Calculated properties

We ran r²SCAN on the V_Si–F complex in titanium monosilicide in Pnma (F coordinated by 3 Ti, vacancy formation energy included, F referenced to F$_2$ gas and removed Si to elemental Si) (remark: not checked against measurements) and found that its energy of solution ΔE$_{sol}$ (ZPE not included) is -1.32 eV and its E$_{sol}$ (with ZPE) is -1.30 eV.
When Fe on Si's site in diamond cubic Si in Fd-3m (charge +1, spin 3/2, about Cs symmetry, nucleus: Fe with 4 Si at 2.36 to 2.43 Å, part of the defect and with the most spin) is calculated with DD-PBE0 on HSE06 geometries (remark: not fully relaxed; may be spin-contaminated; not a gapped ground state in this method; sensitive to the k-mesh), the atomic spin population (Voronoi partitioning) is 2.622 electrons.
When a Ga atom (with a share of the trapped electrons; neighbours O at 1.89, 1.92, 2.09 and 2.28 Å; nearest metal In at 3.01 Å; 1.72 Å from the defect) at an O vacancy (charge 0; the missing O was bonded to 2 In and 1 Ga; nearest metals Ga at 1.7 Å, In at 2.0 Å, In at 2.5 Å, Zn at 2.9 Å and In at 3.0 Å) in amorphous InGaZnO$_4$ quenched at 270 K/ps is calculated with r²SCAN (remark: such values missed their lab check; a learned potential made the glass), the ⁷¹Ga quadrupolar coupling constant C_Q is 16.9 MHz and the asymmetry parameter η of the electric field gradient tensor is 0.41.
When pseudomorphic Zn on Nb(110) is calculated with RPBE (remark: the same calculation in r2SCAN+rVV10 missed its lab check on wetting), the ΔE per atom for adding monolayer 1 from unstrained bulk metal (< 0 for wetting) is -0.51 eV, the formation energy per atom of monolayer 2 relative to the unstrained bulk metal is -0.01 eV, the formation energy per atom of monolayer 3 relative to the unstrained bulk metal is 0.02 eV, the γ(1 ML/substrate) − γ(bare substrate), with μ$_{metal}$ = E$_{bulk}$ is -1.04 J m-2, the binding energy per atom of the first monolayer relative to free atoms (positive = bound) is 1.25 eV and the energy of the substrate-capped first monolayer relative to the uncapped overlayer, per film atom is 0.92 eV.
When an N atom (bonded to 3 Si at 1.69 to 1.75 Å; 2.7 Å from the defect's centre; 6.5 Å into the amorphous Si3N4 from the interface) at an N vacancy (charge -2; spin moment 1 μB; 4.6 Å into the amorphous Si3N4 from the interface) in a stack of SiO$_2$ film on Si$_3$N$_4$ is calculated with PBEsol ΔSCF on HSE06 geometries (remark: atoms' shifts narrowly missed their lab check; one small model of the interface; atoms move off their sites), the nitrogen 1s chemical shift excluding final-state screening, referred to the average photoemission line inside the amorphous Si$_3$N$_4$ film without the defect is -2.01 eV and the N 1s CLS, screening part (ref. mean line inside defect-free a-Si$_3$N$_4$) is 0.15 eV.
When a random atom in amorphous GaZnO_x (Ga/Zn = 1/2) (pristine structure) is calculated with LAK ΔSCF on r2SCAN geometries (remark: not checked against measurements; a learned potential made the glass), the O 1s core-level shift (CLS) from the mean O 1s BE of the defect-free film, maximum across 16 sites is 0.55 eV, the 1-sigma scatter of the oxygen 1s core-electron binding energy shift (ΔCEBE) across 16 sites is 0.38 eV, the site-averaged oxygen 1s core-electron binding energy shift (ΔCEBE) for the 3 sites bonded to 2 gallium and 2 zinc atoms, relative to the oxygen mean in the defect-free film is 0.23 eV, the site-averaged oxygen 1s core-electron binding energy shift (ΔCEBE) for the 4 sites bonded to 1 gallium and 2 zinc atoms, relative to the oxygen mean in the defect-free film is -0.46 eV, the site-averaged oxygen 1s core-electron binding energy shift (ΔCEBE) for the 5 sites bonded to 1 gallium and 3 zinc atoms, relative to the oxygen mean in the defect-free film is 0.31 eV and the Zn 2p BE shift vs. the defect-free film's Zn mean (average of 4 sites) is 0.12 eV.
When the aqueous [Cr(H$_2$PO$_4$)(H$_2$O)$_5$]²⁺ ion (octahedral, quartet, ligand bound by 1 phosphoryl O, protonated at phosphoryl O ×2; ligand, in any protonation state: phosphate) is calculated with B3LYP-D4/C-PCM with no outer waters, the largest harmonic wavenumber is 3787 cm-1.
When the gas-phase dissociation B(SiMe3)Cl2⁻ → BCl2 + SiMe3⁻ is calculated with ωB97M-V//ωB97X-D3(BJ) (remark: not checked against measurements), the 0 K dissociation energy is 3.57 eV.
We ran r2SCAN + T-matrix and Boltzmann transport on a Ta substitutional on Al in zinc-blende aluminum phosphide in F$\bar{4}$3m (neutral defect with 2 unpaired electrons, concentration 1 × 10²⁰ cm⁻³) (remark: this method missed its lab check; leaves out scattering by the defect's spin or reorientation) and found that its mean defect-induced phonon scattering rate at 1 THz is 1.7 ns⁻¹, its mean defect-induced phonon scattering rate at 1.5 THz is 18 ns⁻¹, its mean defect-induced phonon scattering rate at 2 THz is 300 ns⁻¹, its mean defect-induced phonon scattering rate at 3 THz is 110 ns⁻¹, its mean defect-induced phonon scattering rate at 4 THz is 91 ns⁻¹ and its mean defect-induced phonon scattering rate at 6 THz is 79 ns⁻¹.
When gallium in Cmcm (relaxed using the r2SCAN functional, a the shortest axis and b the longest) is calculated with LAK + Boltzmann transport with a constant mean free path (remark: the same calculation in r2SCAN missed its lab check; the lattice has imaginary phonons at 295 K in one or more functionals; the mean Hall coefficient's sign depends on the scattering that is assumed), the ordinary low-field Hall coefficient R$_H$ for B ∥ a at 295 K (negative for electrons) is 0.061 ×10⁻¹⁰ m³/C, the ordinary Hall coefficient for B ∥ b and ω$_{cτ}$ ≪ 1 at 295 K (R$_H$ < 0 for electrons) is 0.217 ×10⁻¹⁰ m³/C, the 295 K low-field ordinary Hall coefficient (B along c, electrons negative, holes positive) is -0.306 ×10⁻¹⁰ m³/C and the orientationally averaged weak-field ordinary Hall coefficient at 295 K is -0.009 ×10⁻¹⁰ m³/C.
When Co diffusion by exchange with a vacancy in hafnium nitride in Fm$\bar{3}$m (substitutional on the Hf site, paired with V_Hf) is calculated with optB86b-vdW on r2SCAN geometries (remark: not checked against measurements), the binding energy of the solute–vacancy pair (positive values mean binding) is 0.08 eV.
When the second transition state in the aqueous cleavage of the Si-Si bond of Si(OSiH3)3-SiH3 (a cluster model of silicon under its native oxide) by HF (3 further explicit waters, etchant at 1 mol/L, associative path; at this point: Si-Si breaks) is calculated with B3LYP-D4/C-PCM, the silicon–silicon separation along the bond to the leaving group is 3.020 Å and the magnitude of the imaginary wavenumber is 141 cm-1.
When the gas-phase dissociative electron attachment e⁻ + HfCl3(NMe2) → HfCl2(NMe2)⁻ + Cl is calculated with r2SCAN-D4//ωB97X-D3(BJ) (remark: not checked against measurements), the thermodynamic energy threshold E$_{thr}$ at 0 K is 4.65 eV.
We ran harmonic transition-state theory on r2SCAN+rVV10//rev-vdW-DF2 on the reaction Me-amd* + O* → CH3NC(CH3)NCH2* + OH* on Ru(0001) (Me-amd: N,N'-dimethylacetamidinate) (remark: the same calculation in rev-vdW-DF2 missed its lab check on barriers) and found that its log10(k$_f$/s⁻¹) at 200 °C, per site at unit coverages is -0.6, its log10(k$_f$/s⁻¹) at 300 °C, per site at unit coverages is 1.8, its log10(k$_f$/s⁻¹) at 400 °C, per site at unit coverages is 3.5 and its lg(k$_{rev}$/s⁻¹) at 300 °C, site-normalised, unit coverages is 4.4.
When the reaction RuO4 → RuO3* + O* on Mo(110) with a (2×1) overlayer of 0.5 ML O in threefold hollow sites (cell footprint 1.12 nm²) is calculated with optB88-vdW//r2SCAN+rVV10 (remark: r2SCAN+rVV10 missed its lab check on barriers; a higher saddle may lie on the way; other bonds change too), the transition-state level, with the zero of energy at the separated reactants is -6.00 eV.
We ran rev-vdW-DF2//r2SCAN+rVV10 on the reaction Hf* + 4 F* + 2 HCl(g) → HfF2Cl2(g) + 2 HF(g) at the added Hf atom (originally bonded to 6 F) on HfF$_4$ (100) with one HfF$_4$ unit added (simulation cell with a 1.52 nm² cross-section parallel to the surface) (remark: r2SCAN+rVV10 missed its lab check on which materials etch) and found that its overall reaction energy per removed atom is 1.80 eV.
When wurtzite AlN with 8.33% Y on the cation sublattice, the Y atoms filling neighboring basal planes in turn (supercell of Al$_{44}$Y$_4$N$_{48}$, σ$_{ij}$ = 0 for all components) is calculated with LDA (remark: not checked against measurements), the lattice constant a is 3.142 Å and the lattice constant c is 5.017 Å.
We ran LC-ωPBE-D3(BJ)/SMD//B3LYP-D4 on the wet-etch step in which aqueous H$_3$O⁺ hydrolyzes the Si-C bond of a SiF$_3$-CH(SiH$_3$)$_2$ cluster representing SiC or SiCO (microsolvated by 3 extra waters, 1 mol/L etchant, associative route) (remark: this method missed its lab check; probably too high, as the hydronium must stay beside the bond) and found that its ΔG(separated reactants → reactant complex) at 25 °C is 35.2 kJ mol⁻¹, its ΔG(separated reactants → TS1) for Si-O formation with 2 H transfers at 25 °C is 81.2 kJ mol⁻¹, its Gibbs free energy of the intermediate (adduct) relative to the separated reactants at 25 °C is 72.2 kJ mol⁻¹, its Gibbs energy of the second transition state relative to the separated reactants (Si-O forms, Si-C breaks and H transfer, 25 °C) is 186.1 kJ/mol and its ΔG of the product complex vs. separated reactants (25 °C) is -16.1 kJ mol⁻¹.
We ran scalar-relativistic r2SCAN on a two-atom system of uncharged Cr and Ta in free space (lowest-lying state found, measured from the free-atom dissociation limit) (remark: not checked against measurements) and found that its E$_{int}$ at R = 0.7 Å is 649.3 eV, its E$_{int}$ at R = 0.8 Å is 362.1 eV and its E$_{int}$ at R = 0.9 Å is 205.9 eV.
When interstitial Sr in organosilicate glass (SiCOH) with a CH3/Si ratio of 2/3 (energetically preferred site of each cell, arithmetic mean over cells) is calculated with r²SCAN (remark: not checked against measurements; the glass is a bond-switching model), the trap level E$_t$ − E$_v$ (2+/0) is 3.81 eV.
When the reaction OH* + ethanedithiol → C2H5S2* + H2O (ethanedithiol = 1,2-ethanedithiol) on methylated amorphous SiO$_2$ with 2.8 Si-CH$_3$/nm² and 1.4 OH/nm² (model of SiOCH) (1.45 nm² periodic slab, gas held at 10 Pa) is calculated with transition-state theory on r2SCAN+rVV10 (remark: this method missed its lab check on sticking probabilities; a lower path may exist; one patch of a glass that a learned potential made; the slab may have a lower form; with estimated vibrations), the log10 of the net rate per site in s⁻¹ at 150 °C, for this reaction in the absence of competing ones is -12.1, the log10 of the net rate per site in s⁻¹ at 250 °C, for this reaction in the absence of competing ones is -9.8, the log10 of the net rate per site in s⁻¹ at 350 °C, for this reaction in the absence of competing ones is -8.3 and the log10 of the net rate per site in s⁻¹ at 450 °C, for this reaction in the absence of competing ones is -7.2.
We ran r2SCAN with HSE06 band edges on S on O's site in Cu2O in Pn-3m and found that its only thermodynamically stable charge state is 0.00 e.
When subsurface interstitial O under the Nb(110) surface (1.6 O atoms/nm², most stable site 2.15 to 4.3 Å deep) is calculated with rev-vdW-DF2 (remark: this method missed its lab check on pure metals), the E$_{abs}$ (O reference: H$_2$O(g) − H$_2$(g), exothermic if < 0) is -1.70 eV and the relative energy (on-surface oxygen taken as zero) is 0.79 eV.
When the aqueous reaction with reactants SiHF$_2$(GeH$_3$) and H$_2$O and products SiHF$_2$(OH) and GeH$_4$ (purely implicit solvation in pure water, undissociated molecules at 1 M) is calculated with PBE0-D3(BJ)/SMD//B3LYP-D4 (remark: checked against only a few measurements), the ΔG at 25 °C is -102.4 kJ mol⁻¹.